Calculated properties

Task: estimate the r2SCAN with semicore states result for an O atom (bonded to 1 In, 1 Ga and 1 Zn at 1.83 to 2.13 Å) in low-density a-InGaZnO4 model with ρ = 5.53 g·cm⁻³ (pristine, quenched model 2) (remark: such values missed their lab check; a learned potential made the glass).
Answer: ¹⁷O NMR quadrupolar coupling parameter C_Q 4.84 MHz